DFT results

At the HSE06 level, N substituting for O near the a-HfO<sub>2</sub>/a-InGaZn<sub>4</sub>O<sub>7</sub> interface (layer: amorphous InGaZn<sub>4</sub>O<sub>7</sub>, distance from interface 2: 0.2 Å, bonded atoms: 2 Hf + 1 Zn) (remark: one site in one model; one charge is only metastable; the glass itself may hold the carrier; includes a wider rearrangement of the stack; not converged with the cell's size; this method missed its lab check; includes rebonding) shows a vertical level above valence band of amorphous InGaZn4O7 (charge +2 to +3) of 0.33 eV, a relaxation energy after the vertical transition (charge +2 to +3) of 2.45 eV and a mass-weighted displacement ΔQ between the charge states (+3/+2) of 18.6 amu^½ Å.

At the HSE06 level, near-interfacial B_i defect in an a-Al<sub>2</sub>O<sub>3</sub>/a-InGaZn<sub>4</sub>O<sub>7</sub> stack (within amorphous InGaZn<sub>4</sub>O<sub>7</sub>, 1.2 Å off interface 1, attached to 3 O in charge state q = +3, to 3 O in charge state q = +1) (remark: one site in one model; a metastable level; the glass itself may hold the carrier; includes a wider rearrangement of the stack; not converged with the cell's size; its depth differs with its charge; this method missed its lab check; includes rebonding) shows a vertical level above valence band of amorphous InGaZn4O7 (charge +1 to +2) of 1.34 eV, a relaxation energy after the vertical transition (charge +1 to +2) of 0.22 eV and a mass-weighted displacement ΔQ between the charge states (+2/+1) of 29.6 amu^½ Å.